Computed values

Sn3PbS2Se2 (C2/m) / B3PW91 (remark: doubtful: it includes the strain energy of another functional's geometry) / ΔH_mix relative to Pb2SSe (C2/m) and Sn2SSe (C2/m) 8.079 meV atom⁻¹